Task: estimate the DFT-PBEsol result for tetragonal Sn<sub>2</sub>AuLi<sub>2</sub> [I4<sub>1</sub>/amd, #141].
Answer: resistivity of a square wire of width 8 nm at 300 K 33.2 μΩ-cm